Calculated properties

With optB86b-vdW, we obtain for monolayer MoSe2 on a polar monolayer of α-In2Se3-type In2S3 (2×2 on √3×√3 cells, rotated by 30°, the polar layer strained to fit, as the polar layer's dipole switches from away from MoSe2 to toward it) (remark: not checked against measurements; rough, as the gap is nearly or fully closed) a change in electrostatic potential discontinuity (vacuum above the slab minus vacuum below it) of 2.679 V.